Within r²SCAN, LuTaN2O (P21/c) is found to have a harmonic mean of the directional hole effective masses of 1.382 m_e.